{"formula": "Ba2PaS5H", "sg": "Cmc2_1", "xc": "r2SCAN+rVV10", "electron mass (along a) [m_e]": 4.7, "electron mass (along c) [m_e]": 13}
{"formula": "PuTl3Cl6", "sg": "P2_1/c", "xc": "HSE06", "calculated band gap [eV]": 3.52}
{"formula": "C12H14CuN4O4", "sg": "Fdd2", "xc": "r2SCAN+rVV10", "bulk modulus [GPa]": 14}
{"formula": "InRbCs2Sb2", "sg": "Ibam", "xc": "r2SCAN+rVV10", "volume [Å³/atom]": 43.9}
{"formula": "C12H18CuN4O4", "sg": "P2_1", "xc": "r2SCAN+rVV10", "mean Bader basin volume (N) [Å³]": 11.9, "mean Bader basin volume (H) [Å³]": 5.1, "mean Bader basin volume (Cu) [Å³]": 10.7, "mean Bader basin volume (C) [Å³]": 8.5, "mean Bader basin volume (O) [Å³]": 18.5}
{"formula": "InAu4CuMg2", "sg": "R-3m", "xc": "r2SCAN", "formation energy [eV/atom]": -0.37}
{"formula": "Ga2CoFe", "sg": "I4/mmm", "xc": "r2SCAN", "mean interband ε2 from 800 to 2500 nm": 29}
{"formula": "SnTe3", "sg": "P4/nmm", "xc": "r2SCAN+rVV10", "bulk modulus [GPa]": 49}
{"formula": "BaAgInSe3", "sg": "P21/m", "xc": "r2SCAN+rVV10", "energy above hull [meV/atom]": 53, "cohesive energy [eV/atom]": 3.81, "density [g/cm³]": 6.21}
{"formula": "Sc8CS4", "sg": "R-3m", "xc": "r2SCAN", "bulk modulus [GPa]": 86}
{"formula": "GaLuO3", "sg": "P6_3cm", "xc": "GW (G₀W₀@r2SCAN)", "calculated least direct gap [eV]": 5.25, "quasiparticle weight at valence top": 0.78, "quasiparticle weight at conduction bottom": 0.84, "calculated band gap with spin-orbit coupling [eV]": 5.02, "calculated least direct gap with spin-orbit coupling [eV]": 5.02}
{"formula": "Ca2Cs3F7", "sg": "I4/mmm", "xc": "r2SCAN shifted to the HSE06 gap", "onset of direct absorption at 1 per μm [eV]": 8.55, "calculated onset above band gap [eV]": 0.20, "onset of direct absorption at 10 per μm [eV]": 9.53, "direct absorption at 589 nm [per μm]": 0.00, "efficiency of an ideal solar cell 0.5 μm thick by direct absorption [%]": 0.0}
{"formula": "Fe4Ir2InSi", "sg": "P-4m2", "xc": "r2SCAN", "absorption of a small sphere in water (400 to 700 nm) [μm²/μm³]": 15, "absorption of a small sphere in water (700 to 1350 nm) [μm²/μm³]": 5.6}
{"formula": "V2MnK2O7", "sg": "P-42_1m", "xc": "HSE06", "sizes of the largest moments within atomic spheres (Mn) [μB]": 4.03}
{"formula": "Mg2IrZn3", "sg": "R-3m", "xc": "r2SCAN", "states at the Fermi level per eV per atom of its element (Ir 5d)": 0.58, "states at the Fermi level per eV per atom of its element (Zn 3d)": 0.013}
{"formula": "MoP", "sg": "I4_1md", "xc": "r2SCAN", "interband ε2 (3 eV)": 17, "interband ε2 (5 eV)": 14}
{"formula": "Bi2Au3K3", "sg": "R-3m", "xc": "r2SCAN+rVV10", "bulk modulus [GPa]": 24}
{"formula": "CaNa2I2Br2", "sg": "C2/m", "xc": "r2SCAN shifted to the HSE06 gap + spin-orbit coupling", "refractive index at long wavelengths": 1.81, "electronic permittivity": 3.28, "refractive index at 589 nm": 1.86, "birefringence at long wavelengths": 0.058, "birefringence at 589 nm": 0.068, "Abbe number": 26}
{"formula": "Hf3N2", "sg": "P-3m1", "xc": "r2SCAN", "nearest neighbours (Hf–N) [Å]": 2.22}
{"formula": "RhCrO4", "sg": "Cmmm", "xc": "HSE06", "sizes of the largest moments within atomic spheres (Cr) [μB]": 1.95, "sizes of the largest moments within atomic spheres (Rh) [μB]": 0.51, "sizes of the largest moments within atomic spheres (O) [μB]": 0.20}
{"formula": "YBaSi2", "sg": "Cmcm", "xc": "r2SCAN", "nearest neighbours (Si–Si) [Å]": 2.41, "nearest neighbours (Y–Si) [Å]": 3.04, "nearest neighbours (Ba–Si) [Å]": 3.37}
{"formula": "Cu2Y5Te2", "sg": "Cmce", "xc": "r2SCAN+rVV10", "formation energy [eV/atom]": -0.80}
{"formula": "Cu2Rh2Ni5", "sg": "C2/m", "xc": "r2SCAN", "mean Bader basin volume (Ni) [Å³]": 10.7, "mean Bader basin volume (Rh) [Å³]": 14.7, "mean Bader basin volume (Cu) [Å³]": 10.6}
{"formula": "InCdMg6", "sg": "P-6m2", "xc": "r2SCAN", "volume [Å³/atom]": 21.8}
{"formula": "ScCuSrS3", "sg": "P2_1/m", "xc": "r2SCAN", "electrons per atom (filled shells, Cu 3d)": 9.7, "band centre from the valence band top (filled shells, Cu 3d) [eV]": -2.27, "electrons per atom (filled shells, Sc 3d)": 1.6, "electrons per atom (filled shells, S 3p)": 5.0, "band centre from the valence band top (filled shells, S 3p) [eV]": -3.39}
{"formula": "SbO2H5Cl6", "sg": "C2/c", "xc": "r2SCAN+rVV10", "bulk over shear modulus": 2.20, "longitudinal sound speed [km/s]": 2.87, "transverse sound speed [km/s]": 1.53, "mean sound speed [km/s]": 1.71, "Debye temperature [K]": 197, "minimum lattice thermal conductivity [W/(m K)]": 0.50}
{"formula": "InTlK2Te4", "sg": "I-42m", "xc": "r2SCAN+rVV10", "electrons per atom (filled shells, K 3p)": 6.0, "band centre from the valence band top (filled shells, K 3p) [eV]": -13.77, "electrons per atom (filled shells, Tl 6s)": 1.3, "band centre from the valence band top (filled shells, Tl 6s) [eV]": -6.11, "electrons per atom (filled shells, Tl 6p)": 1.7, "electrons per atom (filled shells, In 5s)": 1.1}
{"formula": "BaMgCu", "sg": "I4/mmm", "xc": "r2SCAN", "interband ε2 (3 eV)": 5.0, "interband ε2 (5 eV)": 2.5}
{"formula": "NbCr3Cu2S8", "sg": "C2", "xc": "HSE06", "calculated band gap [eV]": 0.29}
{"formula": "ErHSe", "sg": "P-6m2", "xc": "r2SCAN", "formation energy [eV/atom]": -1.66}
{"formula": "C2H6Ag2N12", "sg": "C2/c", "xc": "r2SCAN+rVV10", "field gradient Vzz (Ag) [×10²¹ V/m²]": 12.1, "field gradient's asymmetry (Ag)": 0.77, "field gradient Vzz (C) [×10²¹ V/m²]": -0.71, "field gradient's asymmetry (C)": 0.75}
{"formula": "AgHg2AlTe4", "sg": "I-42m", "xc": "r2SCAN+rVV10", "bulk over shear modulus": 3.11, "longitudinal sound speed [km/s]": 3.14, "transverse sound speed [km/s]": 1.49, "mean sound speed [km/s]": 1.68, "Debye temperature [K]": 156, "minimum lattice thermal conductivity [W/(m K)]": 0.33}